Simulation summary

Calculations on the reaction O-SiMe2(NMe2)* + N2H4 → O-SiMe2(NHNH2)* + HNMe2 (co-reactant's ligand exchange; following O-H* + SiMe2(NMe2)2 → O-SiMe2(NMe2)* + HNMe2; the grafted Si is bonded to one O of the surface) on hydroxylated α-cristobalite SiO2(101) with 4.9 single silanols per nm² (lateral cell area of 1.63 nm²) with transition-state theory on HSE06-D3(BJ)//r²SCAN+rVV10 (remark: r2SCAN+rVV10 missed its lab check on barriers; a higher saddle may lie on the way) yield a log10(k/s⁻¹) from the adsorbed state at 100 °C of -5.9, a log10(k/s⁻¹) from the adsorbed state at 200 °C of -2.1, a log10(k/s⁻¹) from the adsorbed state at 300 °C of 0.4 and a log10(k/s⁻¹) from the adsorbed state at 400 °C of 2.2.
With r2SCAN meta-GGA, we obtain for an O atom (bonded to 2 Ga and 1 Zn; 3.12 Å from the defect) at an O vacancy holding two H (charge +2; as one H on metal and a hydroxyl; the missing O was bonded to 2 In and 1 Ga; nearest metals Ga at 1.8 Å, In at 2.3 Å, In at 2.4 Å, Ga at 3.2 Å and In at 3.4 Å) in low-density non-crystalline InGaZnO4 (mass density 5.24 g/cm³) (remark: such values missed their lab check; a learned potential made the glass) a ¹⁷O quadrupole coupling C_Q (eQV_zz/h) of -4.74 MHz and a quadrupole asymmetry parameter η of 0.88.
With ωB97M-V//r²SCAN+rVV10, we obtain for the reaction SiH3Me → SiH2Me* + H* (opening one of the surface's Si-Si bonds; SiH3Me = methylsilane) on Si(100)-2×1:H, with a single H on every dimer atom (slab cell with a surface area of 1.18 nm²) (remark: not checked against measurements) a ΔEr for forming the adsorbed products from the non-interacting reactants of -0.32 eV.
With harmonic transition-state theory on optB88-vdW//rev-vdW-DF2, we obtain for acac* + N2H4* → Hacac* + NH2NH* on Mo(110) (Hacac: acetylacetone (enol), acac: acetylacetonate) (remark: the same calculation in rev-vdW-DF2 missed its lab check on barriers; a lower minimum lies just before the saddle) a log10 of the site-normalized forward rate constant in s⁻¹ at unit coverages, 200 °C of 4.4, a log10 of the site-normalized forward rate constant in s⁻¹ at unit coverages, 300 °C of 5.8 and a log10 of the site-normalized forward rate constant in s⁻¹ at unit coverages, 400 °C of 6.8.
Calculations on SiF3CH3* dissociation into CH3* and SiF3* on Ru(0001) with optB88-vdW//rev-vdW-DF2 (remark: not checked against measurements) yield a reaction energy with each species adsorbed separately of -0.61 eV.
With harmonic transition-state theory on rev-vdW-DF2, we obtain for the step in which adsorbed IrCl3 and adsorbed Al react to give adsorbed IrCl2 and adsorbed AlCl on Ir(111) (remark: this method missed its lab check on barriers; a bond is so stretched that an adsorbate may be little more than its pieces) a 300 °C reverse rate constant per site at unit coverages, log10(k/s⁻¹) of 0.4.
Calculations on the reaction [C6H13S]* + HfCl4 → Cl* + [C6H13S]HfCl3 at a full inhibitor layer of hexanethiol (bound by HexSH + OH* → C6H13S* + H2O; 4.2 per nm²) on amorphous HfO2 film surface with an areal OH density of 6.7/nm² (A = 1.19 nm², P = 10 Pa) with transition-state theory on optB88-vdW//r²SCAN+rVV10 (remark: not checked against measurements; in the adsorbed product the ligand only bridges to the surface; one patch of a glass that a learned potential made; other bonds change too; the separated products may be too high; with estimated vibrations) yield an Arrhenius activation energy of the gaseous product's desorption step, 250 °C of 1.15 eV and a base-10 logarithm of the product desorption rate constant in s⁻¹ at 250 °C of 9.5.